With vdW-DF2, we obtain for Mo₃VTe₈ in No. 25 a heat of formation of -0.15 eV per atom.

Calculations on kesterite Cu₂HgSnS₄ with r2SCAN (remark: doubtful: it includes the strain energy of another functional's geometry) yield a heat of formation of -0.38 eV per atom.

With r2SCAN, we obtain for VPtSSe3 in P3m1 (remark: doubtful: it includes the strain energy of another functional's geometry) a heat of formation of -0.65 eV per atom.

Calculations on ZrMo₂C₂ in No. 71 with PBEsol yield a heat of formation of -0.43 eV per atom.

Calculations on W2CoPd2Si4 in P3m1 with r2SCAN yield a heat of formation of 0.17 eV per atom.

With HSE06, we obtain for In₂Sb₄O₈BrCl in No. 139 (remark: doubtful: it includes the strain energy of another functional's geometry) a heat of formation of -1.34 eV per atom.

With optB88-vdW, we obtain for TiAu6Sn in C2/m (remark: doubtful: it includes the strain energy of another functional's geometry) a heat of formation of -0.15 eV per atom.

Calculations on Pu₂Pt₂Ge in No. 127 with PET-OMat-S (machine-learned potential) (remark: not the ground state) yield a heat of formation of -0.78 eV per atom.

With r2SCAN, we obtain for Sr4AuCu3 in Pmm2 a heat of formation of -0.24 eV per atom.

Calculations on Pt₃Se₄Te₂ in No. 8 with r2SCAN+D3(BJ) yield a heat of formation of -0.43 eV per atom.

With SevenNet-l3i5 (machine-learned potential), we obtain for MgAl₂GeO₆ in No. 146 a heat of formation of -2.55 eV per atom.

With SCAN, we obtain for BaPb4Te5 in Immm (remark: doubtful: it includes the strain energy of another functional's geometry) a heat of formation of -0.71 eV per atom.

With RPA@r2SCAN, we obtain for BaTiP₂ in No. 166 a heat of formation of -1.02 eV per atom.

With HSE06, we obtain for Sb2AlNAs2 in P-3m1 (remark: doubtful: it includes the strain energy of another functional's geometry) a heat of formation of 0.36 eV per atom.

Calculations on Zr4ZnSnC2 in P-6m2 with PET-OMat-S (machine-learned potential) yield a heat of formation of -0.71 eV per atom.

With RPA@PBEsol, we obtain for FeRh₂Zn in No. 123 (remark: doubtful: it includes the strain energy of another functional's geometry) a heat of formation of -0.34 eV per atom.

Calculations on Mg2Sc2Pd3Pt9 in Cm (Cm order with 33% unlike pairs) with r2SCAN+SOC (remark: doubtful: it includes the strain energy of another functional's geometry) yield a heat of formation of -0.80 eV per atom.

With r2SCAN, we obtain for CaC₂ in No. 2 (P-1 configuration 2 prior to optimization) (remark: doubtful: it includes the strain energy of another functional's geometry) a heat of formation of -0.20 eV per atom. Experimentally, CaC2 (tetragonal, I4/mmm) has a formation enthalpy of -62 kJ/mol.

With HSE06+D3(BJ), we obtain for CuAlTe₂ in No. 6 (remark: doubtful: it includes the strain energy of another functional's geometry) a heat of formation of -0.34 eV per atom.

With r2SCAN, we obtain for SrCa₃Pt₂Pd in No. 166 (25% unlike-species pairs, R-3m ordering) a heat of formation of -0.79 eV per atom.

Calculations on V2CrRh5 in Imm2 with PET-OMat-S (machine-learned potential) yield a heat of formation of -0.30 eV per atom.

Calculations on Ca2LaYAl4Si4 in C2/m with WC (remark: doubtful: it includes the strain energy of another functional's geometry) yield a heat of formation of -0.51 eV per atom.

Calculations on ordered Hf₁.₅Ti₀.₅O in No. 12 with r2SCAN+D3(BJ) (remark: doubtful: it includes the strain energy of another functional's geometry) yield a heat of formation of -1.91 eV per atom.

With r2SCAN, we obtain for Y₂Mn₃CoSi₄ in No. 115 (remark: doubtful) a heat of formation of -0.67 eV per atom.